{"formula": "HfNb2TiO8", "sg": "Imm2", "xc": "r2SCAN+rVV10", "mean density of states in a window of roughly ±0.4 eV centred on E_F [states/eV per atom]": 0.563}
{"formula": "cubic Rb2NaRuF6", "sg": "Fm-3m", "xc": "DFT-PBEsol", "mean density of states in a window of roughly ±0.4 eV centred on E_F [states/eV per atom]": 0.457, "electron spin polarization in an energy window around E_F [%]": -82.36, "largest local magnetic moment (spin contribution) [Bohr magnetons]": 0.680}